| Crystal | Symmetry | System | Method | Minimum optical phonon frequency ω_min at the Γ point (imaginary modes negative) [1/cm] |
|---|---|---|---|---|
| CdZn3S3Te | Cm | [100] axis strained uniaxially by +1.5% | PET-OMAD-S (machine-learned potential) | 34.51 |